With r2SCAN, we obtain for Mg2ZnAl9 (P4/mmm) a calculated band gap of 0.00 eV. With r²SCAN+U, we obtain for CoK3N6O12 (Fm-3, No. 202) a calculated band gap of 3.16 eV.